First-principles data

monoclinic strontium calcium niobium oxide (Sr$_{2}$CaNbO$_{6}$) [P2$_{1}$/c, No. 14], neutral niobium-site vacancy (VNb), relative to the pure elements, supercell of 40 atoms by SevenNet-0 (machine-learned potential) → E$_{f}$ 11.19 eV
tetragonal In$_{12}$GaSn$_{3}$ intermetallic [P4/mmm, No. 123], neutral indium-site vacancy (VIn) (site 3 of 5), relative to the pure elements, supercell of 32 atoms by mBEEF (remark: doubtful: it includes the strain energy of another functional's geometry) → E$_{f}$ 0.05 eV
orthorhombic scandium hafnium palladium germanide (Sc$_{2}$HfPd$_{3}$Ge$_{3}$) [Amm2, No. 38], neutral germanium-site vacancy (VGe) (next to 2 Hf, 3 Pd and 4 Sc), relative to the pure elements, supercell of 36 atoms by DFT (r2SCAN) → E$_{f}$ 3.02 eV
MnFeNi2 [P4/mmm], neutral H interstitial, 32-atom cell, from the pure elements by DFT (r2SCAN) → E$_{f}$ 0.13 eV
Hf2NbSiC4 [Pmc21], neutral Si vacancy, 32-atom cell, from the pure elements by DFT-LDA (remark: doubtful: it includes the strain energy of another functional's geometry) → E$_{f}$ 4.15 eV
hexagonal tantalum niobium molybdenum phosphide (Ta$_{2}$Nb$_{2}$MoP$_{5}$) [P-6m2, No. 187], neutral tantalum self-interstitial (Ta$_{i}$), relative to the pure elements, supercell of 30 atoms by DFT (PBEsol) → E$_{f}$ 7.17 eV
cubic TiRhCu$_{4}$ intermetallic [F-43m, No. 216], neutral rhodium-site vacancy (VRh), relative to the pure elements, supercell of 24 atoms by DFT (PBEsol) → E$_{f}$ 2.59 eV
tetragonal calcium scandium platinum phosphide (Ca$_{2}$ScPt$_{7}$P$_{3}$) [I-4m2, No. 119], neutral platinum-on-phosphorus antisite defect (PtP) (4-fold site), relative to the pure elements, supercell of 26 atoms by r²SCAN+D3(BJ)-ATM (remark: doubtful: it includes the strain energy of another functional's geometry) → E$_{f}$ 3.06 eV